First-principles data

4H-carborundum(10-10) [P63mc, no. 186], 5.3 Å film with H-terminated surfaces
functional: GGA-PBE
electron affinity: 1.95 eV

CdHgS2 [R3m], (11-20) surface, 8.4 Å film
functional: LAK
electron affinity: 4.60 eV

monoclinic KSb2(010) [C2/m, no. 12], 6.3-Å-thick slab
functional: HSE06@PBE
electron affinity: 2.36 eV

monoclinic yttrium orthoniobate(001) [P2/c, no. 13], 10.5-Å-thick slab
functional: GGA-PBEsol
electron affinity: 3.73 eV

orthorhombic WMoO6 [Pmc21, no. 26], sheet, 1L nanosheet
functional: GGA-PBEsol
remark: doubtful
electron affinity: 7.81 eV

cubic nickel diphosphide(001), 5.4-Å-thick slab
functional: GGA-PBEsol
electron affinity: 4.80 eV

trigonal Ga2NAs(11-20) [P3m1, no. 156], 9.0-Å-thick slab
functional: LDA
electron affinity: 4.61 eV

monoclinic In3PAsSb(010) [Cm, no. 8], 8.7-Å-thick slab
functional: LDA
electron affinity: 4.13 eV